First-principles data

* adsorbed H2Se on bare Ru(0001), molecular adsorption, coverage 0.99 nm⁻²: RPBE (remark: at best metastable, as a reacted form is lower in r2SCAN+rVV10) shortest Se(adsorbate)-Ru(surface) bond length 2.55 Å